crystal; system; method; remark; result
CO2(ads) on clean Al(111); not dissociated, surface concentration 0.91E14 cm-2; rev-vdW-DF2; at best metastable, as a reacted form is lower in r2SCAN+rVV10; shortest O(adsorbate)-Al(surface) bond length 1.86 angstrom
4H-SiC; Ge_Si–Mg_Si center, hk configuration on Si sites, total magnetic moment 3 μ_B for q = +1 and 2 μ_B for q = 0; r2SCAN meta-GGA; the pair isn't bound at some charges; "ΔQ (+1/0) 0.57 amu^½ Å; ΔR_max between charge states +1 and 0 0.04 angstrom"
amorphous In-Ga-Zn oxide (In:Ga:Zn = 2:1:2); O atom (bonded to 3 In and 1 Ga at 1.85 to 2.44 Å), defect-free, quenched sample 7; LAK on r²SCAN geometries; "such values missed their lab check; a learned potential made the glass"; ¹⁷O quadrupolar coupling constant C_Q 3.52 MHz
gas-phase reaction Hf(OMe)4 → Hf(OMe)3 + OMe; -; a collision-limit estimate on ωB97M(2)//PBE0-D3(BJ); not checked against measurements; "log10(k∞,max/s⁻¹) at 200 °C -33.5; log10(k∞,max/s⁻¹) at 300 °C -24.1; log10(k∞,max/s⁻¹) at 400 °C -17.5"
gaseous In(allyl)3; name: tris(allyl)indium; G0W0@ωB97X-D3(BJ)//ωB97X-D3(BJ); not checked against measurements; "ionisation energy of occupied level 2, counted from the highest, degenerate levels grouped 9.5 eV; ionisation energy of occupied level 3, counted from the highest, degenerate levels grouped 11.0 eV; ionisation energy of occupied level 4, counted from the highest, degenerate levels grouped 12.4 eV; ionisation energy of occupied level 5, counted from the highest, degenerate levels grouped 13.1 eV; ionisation energy of occupied level 6, counted from the highest, degenerate levels grouped 13.8 eV; ionisation energy of occupied level 7, counted from the highest, degenerate levels grouped 14.4 eV"
wurtzite ZnO:Sn with 2.08% cation-site substitution and 2.08% of cation sites vacant for charge compensation; stress-free, Zn46SnO48 SQS supercell, one configuration; r²SCAN+rVV10; -; "ECN(Zn) 4.0; mean interatomic distance from Zn to its bonded neighbors 1.965 angstrom; ECN(Sn) 4.9; mean interatomic distance from Sn to its bonded neighbors 2.028 angstrom; ECN(O) 3.9; mean interatomic distance from O to its bonded neighbors 1.968 angstrom"
InGaZnO4 (amorphous, surface OH: 6.9 nm⁻²); band of the O-H stretch of hydrogen-bonded OH bonded to Ga and Hf (one mode per cell) at the reacting site after the step O-HfCl3* + H2O → O-HfCl2(OH)* + HCl (earlier: HfCl4 binds at O-H and loses Cl as HCl), 1.2 nm² supercell; rev-vdW-DF2; "one small patch, and a learned potential made the glass; other bonds also changed, which the equation doesn't show; the product may have lower forms"; avg. bond length (stretching bonds) 0.986 angstrom
inward diffusive transport of F at the mixed Al–Rh termination of RhAl(110); the most weakly bound atom of an adsorbed layer of 10.6 F atoms/nm² (8 per cell), with the others left on the surface, from its most stable site on the surface to that 2.15 to 4.3 Å deep; rev-vdW-DF2 + harmonic transition-state theory; "not checked against measurements; the layer reconstructs the surface, and other reconstructions may be lower; metastable, as a structure with another adatom moved lies lower"; "common logarithm of the first-order rate constant (s⁻¹) at 200 °C -33.8; common logarithm of the first-order rate constant (s⁻¹) at 300 °C -25.7; common logarithm of the first-order rate constant (s⁻¹) at 400 °C -20.1"